Calculated properties

* ScInAl2N4 (P3m1): PBE0 computed bandgap energy 3.6 eV
* ordered Al2Te0.5Se2.5 (C2, No. 5): PBEsol enthalpy of formation -0.7 eV per atom
* AuGaS2 (P42/m): r2SCAN enthalpy of formation -0.5 eV per atom
* Sc4PdAg2Ga (R-3m): MACE-MPA-0 (machine-learned potential) (remark: without LO-TO splitting) maximum zone-center phonon frequency (no LO-TO splitting) 184 cm^-1